MgInAlO4 [P4122, No. 91] | r2SCAN | effective hole mass parallel to the ab plane 2.5 m_e | effective mass of holes in the c direction 2.5 m_e
RbDy2Ag3Te5 [Cmcm, No. 63] | r2SCAN+rVV10 | hole effective mass along [100] 0.17 m_e | effective mass of holes in the c direction 0.58 m_e | effective mass of holes in the b direction 1.6 m_e
RbBeScSe3 [Cmcm, No. 63] | r2SCAN+rVV10 | hole effective mass along [100] 0.21 m_e | effective mass of holes in the c direction 1.6 m_e | effective mass of holes in the b direction 4.8 m_e
RbGeBr2F [P21/m, No. 11] | r2SCAN+rVV10 | effective hole mass 7° away from the [101] direction 1.8 m_e | effective mass of holes in the b direction 2.1 m_e | effective hole mass 15° away from the [10−1] direction 11 m_e
Ba4NiTa10O30 [C2, No. 5] | r2SCAN+U | effective mass of holes in the b direction 1.6 m_e | effective mass of holes in the c direction 1.8 m_e | hole effective mass perpendicular to the bc plane 6.2 m_e
Pb2NbO2(SeO3)2Cl [P21, No. 4] | r2SCAN | effective mass of holes in the b direction 2.4 m_e | effective hole mass 13° away from the [10−1] direction 7.4 m_e | hole effective mass along [101] 13 m_e
Sr2Mn2OSe2F2 [I4/mmm] | r2SCAN | effective hole mass parallel to the ab plane 1.3 m_e
Y3CoAlS7 [P63, No. 173] | r2SCAN | effective hole mass parallel to the ab plane 14 m_e | effective mass of holes in the c direction 2.4 m_e
Nd4V5Si4O22 [P-1, No. 2] | r2SCAN+U | m_h* (14° from a*) 1.5 m_e | hole effective mass m_h* at 13° from [010] 2.0 m_e
PbSnS2 [Pmc21, No. 26] | r2SCAN+rVV10 | hole effective mass along [100] 0.35 m_e | effective mass of holes in the b direction 0.52 m_e | effective mass of holes in the c direction 1.3 m_e
MgWTe3O12 [P2, No. 3] | r2SCAN | hole effective mass at 7° from the c* axis 2.8 m_e | effective mass of holes in the b direction 5.5 m_e | hole eff. mass (7° from a) 6.6 m_e
C12H10N2O3 [P-1] | r2SCAN+rVV10 | effective hole mass 10° away from the [1−10] direction 3.9 m_e | effective hole mass 11° away from the [11−1] direction 12 m_e | effective hole mass 19° away from the [111] direction 47 m_e
SmSI [R-3m, No. 166] | r2SCAN+rVV10 | effective hole mass parallel to the ab plane 1.2 m_e | effective mass of holes in the c direction 0.57 m_e
BHSe [C2/m] | r2SCAN+rVV10 | effective mass of holes in the b direction 0.30 m_e | hole effective mass m_h* at 3° from [001] 3.5 m_e | m_h* (3° from a*) 3.7 m_e
CsGaH2 [Pnma, No. 62] | r2SCAN | effective mass of holes in the b direction 0.095 m_e | effective mass of holes in the c direction 2.8 m_e | hole effective mass along [100] 3.6 m_e
Li2AgHgF6 [P1, No. 1] | r2SCAN | effective hole mass 8° away from the [01−1] direction 2.9 m_e | effective hole mass 6° away from the [011] direction 4.0 m_e | m_h* (7° from a*) 28 m_e
C11H10N4O3 [P-1, No. 2] | r2SCAN+rVV10 | effective hole mass 12° away from the [110] direction 4.0 m_e | effective hole mass 2° away from the [1−1−1] direction 9.4 m_e
C14H6S4 [C2/c] | r2SCAN+rVV10 | effective mass of holes in the b direction 0.82 m_e | effective mass of holes in the c direction 36 m_e
C12H24Br2CaN6O7 [C2, No. 5] | r2SCAN+rVV10 | effective mass of holes in the b direction 1.4 m_e
C18H14N4O2 [P-1, No. 2] | r2SCAN+rVV10 | hole effective mass along [100] 3.2 m_e | effective hole mass 27° away from the [01−1] direction 43 m_e
C9H13N5O5 [P21, No. 4] | r2SCAN+rVV10 | effective mass of holes in the c direction 12 m_e | effective mass of holes in the b direction 38 m_e
SrAl2SiO3N2 [P212121, No. 19] | r2SCAN | hole effective mass along [100] 3.0 m_e | effective mass of holes in the b direction 7.6 m_e | effective mass of holes in the c direction 43 m_e
CaLaCrSnO6 [Pc, No. 7] | r2SCAN+U | effective mass of holes in the b direction 2.9 m_e | hole eff. mass (5° from a) 2.9 m_e | hole effective mass at 5° from the c* axis 3.7 m_e
V4O5F7 [P1, No. 1] | r2SCAN+U | effective hole mass 25° away from the [1−11] direction 9.6 m_e | effective hole mass 13° away from the [110] direction 39 m_e
RbPmMgBr6 [P-31c, No. 163] | r2SCAN+rVV10 | effective hole mass parallel to the ab plane 6.5 m_e | effective mass of holes in the c direction 4.9 m_e
C8H22I6N2 [P-1] | r2SCAN+rVV10 | hole eff. mass (22° from a) 1.3 m_e | effective hole mass 16° away from the [10−1] direction 6.8 m_e | hole effective mass m_h* at 8° from [010] 42 m_e
Ho(SO4)(OH) [P21/c] | r2SCAN | hole eff. mass (10° from a) 6.0 m_e | effective mass of holes in the b direction 7.0 m_e | hole effective mass at 10° from the c* axis 13 m_e
Cs3K2HgF9 [P-3m1, No. 164] | r2SCAN | effective hole mass parallel to the ab plane 9.0 m_e | effective mass of holes in the c direction 23 m_e
RbLi2AcSb2 [P-3m1, No. 164] | r2SCAN+rVV10 | effective hole mass parallel to the ab plane 0.33 m_e | effective mass of holes in the c direction 2.6 m_e
Ca2AuP [P21/m] | r2SCAN | m_h* (4° from a*) 0.35 m_e | hole effective mass m_h* at 4° from [001] 0.81 m_e | effective mass of holes in the b direction 1.5 m_e
C13H18N6O [P-1, No. 2] | r2SCAN+rVV10 | hole eff. mass (7° from a) 5.0 m_e | hole effective mass at 15° from the c* axis 15 m_e
sodium tetrachloroberyllate [Pnma, No. 62] | r2SCAN | hole effective mass along [100] 4.8 m_e | effective mass of holes in the b direction 5.1 m_e | effective mass of holes in the c direction 9.2 m_e